According to DFT (r2SCAN), LiF (space group Fm-3m) has a change of the gap with temperature near 300 K at a fixed lattice, with r2SCAN's phonons of -1.323 meV/K.